Simulation summary

## RbCeGeS4 (P21/m)
r2SCAN+rVV10 results
number of electrons in occupied 4p states per Rb atom: 6.0
occupied Rb 4p band centre relative to the VBM: -11.27 eV
number of electrons in occupied 5d states per Ce atom: 1.7
number of electrons in occupied 4f states per Ce atom: 1.2
occupied Ce 4f band centre relative to the VBM: -0.26 eV
number of electrons in occupied 4s states per Ge atom: 1.1